Calculations on HfSnS₂Se₂ (#156) with DFT (LDA) (remark: doubtful: it includes the strain energy of another functional's geometry) yield an E_f of -1.07 eV/atom.
Calculations on a two-dimensional (2D) nanosheet of tungsten sulfide (WS₂) (two layers, turned 180°, S over W) with PBE+D3(BJ) yield a conduction band minimum below the vacuum level of 3.88 eV.
Calculations on Ga₃P₂As (#115) with DFT-PBEsol yield a V/N of 20.9 A^3/atom.
Calculations on ZrGeSi (#43) with DFT-PBE yield an E_f of -0.55 eV/atom.
Calculations on a two-dimensional (2D) nanosheet of BiSbSe₃ (two layers, turned 180°, Se over Sb) with HSE06+D3(BJ) yield a calculated min. direct gap of 0.787 eV.
Calculations on 4H-ZnSe (#186) with HSE06@PBE yield a calculated electronic band gap of 2.41 eV. In the lab, ZnSe (phase not stated) shows a band gap of 2.8 eV (77 K).
Calculations on yttrium aluminum germanide (YAlGe) (#63) with PW91 (remark: doubtful: it includes the strain energy of another functional's geometry) yield an E_f of -0.68 eV/atom.
With DFT-r2SCAN, we obtain for a two-dimensional (2D) nanosheet of titanium selenide (TiSe₂) (remark: doubtful: it includes the strain energy of another functional's geometry) an E_f of -1.27 eV/atom.
Calculations on a two-dimensional (2D) nanosheet of Zn₂PBr (two layers, parallel, Br over Zn) with RPBE (remark: doubtful) yield an E_vac − E_VBM of 3.92 eV.
With PET-OMat-S (machine-learned potential), we obtain for BaSrPt2P2 (P-3m1) a V/N of 23.5 A^3/atom.
Calculations on In3PAs2 (Imm2) with DFT-r2SCAN (remark: doubtful: it includes the strain energy of another functional's geometry) yield an E_f of -0.39 eV/atom.
Calculations on Zn₆SSe₅ (#8) with DFT-PBEsol yield an effective mass of electrons of 0.11 mₑ.
With DFT-PBEsol, we obtain for ScAlB₂N₄ (#156) (3 + 3 superlattice) an E_f of -0.92 eV/atom.
Calculations on a two-dimensional (2D) nanosheet of indium telluride (In₂Te₃) (two layers, turned 180°, Te over Te) with DFT (LDA) yield a workfunction of 5.51 eV.
With PET-OMAD-S+D3(BJ) (machine-learned potential), we obtain for LiGaSeS (#13) (2 + 2 superlattice) an E_f of -0.93 eV/atom.
With SCAN, we obtain for BaAsP (P6/mmm) (1 + 1 superlattice) (remark: doubtful: it includes the strain energy of another functional's geometry) an E_f of -0.79 eV/atom.